Crystal; Space group; System; Theory; DOS near EF (about ±0.2 eV) [states/eV per atom]
LaY4(10-11) surface; R-3m; t_film = 9.2 Å; PBEsol; 1.936